Computed values

At the r2SCAN + spin-orbit coupling + Boltzmann transport with a constant mean free path level, Cr3Si-type Nb3Rh (r2SCAN-relaxed structure) (remark: the same calculation in r2SCAN missed its lab check) shows an ordinary weak-field Hall coefficient at 295 K (negative if electron-like) of 0.455 ×10⁻¹⁰ m³/C.
At the DFT (PBEsol) level, the hop of a host Si atom into an adjacent Si vacancy in dizirconium silicide (I4/mcm, No. 140) (d = 2.65 Å, Δ(x, y, z) = (0, 0, -0.5) in fractional coordinates) (remark: not checked against measurements) shows an energy barrier of 1.62 eV.
According to r2SCAN+rVV10, cerium-doped Hf0.5Zr0.5O2, monoclinic P21/c polymorph, 6.25% cation-site doping (in-plane lattice fixed to the polar phase's (111) plane at +1% biaxial strain, most stable orientation of this phase, one Hf15Zr15Ce2O64 special quasirandom structure) has an effective coordination number of O of 3.3 and a mean bond length of O of 2.132 Å.
At the DFT-LDA level, wz-ZnO with a cation-site Sr concentration of 8.33% (no applied stress, one SQS realization with cell contents Zn44Sr4O48) (remark: the same calculation in r2SCAN+rVV10 missed its lab check) shows an optical permittivity perpendicular to c of 4.81 and an optical permittivity along c of 4.87.
According to r2SCAN+rVV10, a free-standing (110) slab of monoclinic (P21/c) HfO2 with 8 cation layers (HF coverage of 1 per 38 Å² on each side) (remark: not checked against measurements) has a mean cation Bader charge in cation layer 1 (counted from the surface, mean of both faces) of 2.63 e, a mean cation Bader charge in cation layer 2 (counted from the surface, mean of both faces) of 2.66 e, a mean cation Bader charge in cation layer 3 (counted from the surface, mean of both faces) of 2.65 e and a mean cation Bader charge in cation layer 4 (counted from the surface, mean of both faces) of 2.65 e.
According to optB88-vdW//rev-vdW-DF2, N2H4(a) → NH2NH(a) + H(a) on the Mo(110) surface with a preadsorbed bromine density of 6.2 atoms/nm² (in-plane cell area 1.12 nm²) (remark: the same calculation in rev-vdW-DF2 missed its lab check on clean surfaces' barriers; any barrier to entering the layer is left out) has an energy of the transition state relative to the gas-phase reactant of -0.74 eV.
According to r2SCAN+rVV10, Rh_3/(2×2)-O/Ru(0001) (θ_O = 0.25 ML, O at hcp sites) (most stable isomer lying flat on the surface) (remark: the slab's magnetism may be an artefact) has a shortest Rh-Rh distance within the cluster of 2.60 Å, a shortest distance to a surface Ru atom of 2.53 Å, a net Bader charge on the cluster of 0.02 e, a net Hirshfeld spin moment on the cluster of 2.7 μB and an adhesion energy against the free cluster frozen in this shape (positive if bound) of 8.60 eV.
At the RPBE//r2SCAN+rVV10 level, an inhibitor layer of (diethylamino)trimethylsilane (bound by SiMe3(NEt2) → SiC7H18N* + ½ H2) on bare tungsten(110) (A = 1.48 nm² per cell) (remark: r2SCAN+rVV10 missed its lab check on layers' densities and losses) shows a saturation coverage (until sites run out or further molecules gain over 0.9 eV less than the first) of 1.3 molecules per nm².
At the HSE06 hybrid DFT level, H interstitial in amorphous In-Ga-Zn-O (In:Ga:Zn = 5:1:6) (remark: a learned potential made the glass; not checked against measurements; the RPA puts such levels lower in energy; some of its traps are shallow in r2SCAN, and may ionise in a larger cell) shows a standard deviation over sites of the transition level (+1/-1) of 0.21 eV and a standard deviation over sites of the transition level (+1/-1, after any downhill hop at each charge) of 0.19 eV.
At the HSE06 on r2SCAN geometries level, a Zn atom (bonded to 4 O; 3.42 Å from the defect) at interstitial H (charge -1; as a hydroxyl; nearest metals Ga at 2.5 Å, Ga at 2.6 Å, Zn at 2.6 Å, Ga at 2.8 Å and Zn at 2.9 Å) in a-InGaZnO4 cooled at a rate of 270 × 10¹² K/s (remark: such values missed their lab check; a learned potential made the glass; it may ionize in a larger cell; metals trap two of the electrons, and in HSE06 such forms are almost never as stable as charge +1; the sign means little, as η is near 1) shows a quadrupole coupling C_Q of ⁶⁷Zn of 20.5 MHz.
According to r2SCAN meta-GGA, W_Ta in a-Ta4N5 (averaged over sites) (remark: a learned potential made the glass) has a Bader charge of W of 1.51 e, a Bader volume of W of 13.7 Å³, a magnetic moment of W of 0.0 μB and a distance from W to its nearest atom of 2.04 Å.
According to HSE06 hybrid DFT, substitutional N at the O site in a-InGaZnO with In:Ga:Zn = 1:1:4 (at the oxygen site bound to zinc at 1.90 and 1.91 Å and to indium at 2.07 Å before defect formation) (remark: a learned potential made the glass; not checked against measurements, and a related check on crystals missed; a single hole may be bound too weakly; one site in one model; may include the glass's own relaxation; includes a lasting rearrangement of the glass) has a transition level below conduction band (+1/0) of 1.23 eV and a transition level above valence band (+1/0) of 1.18 eV.
According to PBEsol on HSE06 geometries, the point defect Zn(Si) in alpha-quartz silicon dioxide (P3221, No. 154) (charge -1, spin 1/2, about C2 symmetry, nucleus: O with 2 Si at 1.61 to 1.62 Å, 2.69 Å from the atom with the most spin, mean of 2 alike) has an isotropic ¹⁷O hyperfine coupling a of -0.91 MHz, an axial ¹⁷O hyperfine coupling b (A∥ = a + 2b) of -1.87 MHz, a quadrupole coupling eQVzz/h of ¹⁷O of -5.08 MHz and a net spin on the atom (in its Voronoi cell) of 0.010 electrons.
According to r2SCAN meta-GGA, a Ga atom (bonded to 5 O; 3.00 Å from the defect) at interstitial H (charge +1; as a hydroxyl; nearest metals Zn at 2.6 Å, In at 2.6 Å, In at 2.8 Å, Zn at 2.8 Å and Ga at 3.0 Å) in amorphous In-Ga-Zn oxide (In:Ga:Zn = 1:1:2) (remark: such values missed their lab check; a learned potential made the glass) has a quadrupole coupling C_Q of ⁷¹Ga of -10.5 MHz and a field-gradient asymmetry η of 0.36.
At the r2SCAN meta-GGA level, the point defect C(Si) in zinc-blende SiGe (ordered phase of the alloy, minimum-energy defect configuration at each q) (remark: the same atoms are lower as another defect; not checked against measurements) shows an isotropic principal value of the elastic dipole (positive if it expands the crystal) (charge 0) of -11.6 eV.
At the transition-state theory on ωB97M-V//r2SCAN+rVV10 level, the reaction Si-H* + Si(nPr)Cl3 → Si-Si(nPr)Cl2* + HCl (ligand exchange on a hydrogen-ended surface) on Si(100)-(2×1), with one H on each dimer atom (1.18 nm² cell) (remark: not checked against measurements; another reaction may be faster) shows a log10 of the rate constant of crossing the barrier in s⁻¹ (from the adsorbed state, 300 °C) of -4.7 and a log10 of the rate constant of crossing the barrier in s⁻¹ (from the adsorbed state, 400 °C) of -2.1.
According to r2SCAN meta-GGA, the point defect Si(i) in diamond-cubic germanium (Fd-3m, No. 227) (zero net charge) has an on-site force constant of Si (softest direction) of 4.0 eV/Å², an on-site force constant of Si (intermediate direction) of 7.5 eV/Å² and an on-site force constant of Si (stiffest direction) of 12.5 eV/Å².
At the r2SCAN + T-matrix and Boltzmann transport level, the point defect O(P) in zinc-blende boron monophosphide (uncharged, spin moment 1 μB per defect, 1e20 defects per cm³) (remark: this method missed its lab check; leaves out scattering by the defect's spin or reorientation) shows a lattice thermal conductivity at 300 K (with only the defect's mass change) of 390 W/(m K) and a lattice thermal conductivity at 300 K (with only the defect's force-constant change) of 218 W/(m K).
At the scalar-relativistic Hartree-Fock level, an isolated neutral Na–Ni atom pair (energies in the center-of-mass system, collision at zero impact parameter, lowest state found) (remark: not checked against measurements) shows a distance of closest approach (at 3000 eV) of 0.2776 Å.
At the DD-PBE0 on r2SCAN geometries level, an additional aluminum atom in the amorphous HfSiO4 matrix (q = +1, midgap Fermi level, mean over the most stable site in each supercell) (remark: not checked against measurements; a learned potential made the glass) shows a solution energy (against a free Al atom) of -4.23 eV.
According to B2GP-PLYP-D3(BJ)//ωB97X-D3(BJ), the gas-phase dissociative electron attachment e⁻ + ZnEtI → ZnEt⁻ + I (remark: not checked against measurements) has a thermochemical threshold energy at 0 K of 2.69 eV.
According to r2SCAN + spin-orbit coupling + Boltzmann transport with a constant relaxation time, Pb2 Rh3 S2 (R-3m, No. 166) (r2SCAN-relaxed structure) (remark: the same calculation in r2SCAN missed its lab check on Hall coefficients for a constant mean free path) has an ordinary weak-field Hall coefficient at 295 K (negative if electron-like) (field along a) of -4.80 ×10⁻¹⁰ m³/C, an ordinary weak-field Hall coefficient at 295 K (negative if electron-like) (field along c) of 0.228 ×10⁻¹⁰ m³/C and an ordinary weak-field Hall coefficient at 295 K (negative if electron-like) (averaged over directions) of -3.12 ×10⁻¹⁰ m³/C.
At the ωB97M-V//ωB97X-D3(BJ) level, the gas-phase dissociation CF2=C=CF2⁺ → C3F3⁺ + F (parent molecule: tetrafluoroallene) (remark: not checked against measurements) shows a dissociation energy at 0 K of 3.07 eV.
According to RPBE ΔSCF on r2SCAN+rVV10 geometries, an O atom (bonded to H and C) of intact adsorbed HCOOH on clean (111) surface of iridium (coverage = 0.98/nm2) has a core-level O 1s binding energy (from the Fermi level, calibrated to one measured line) of 533.16 eV.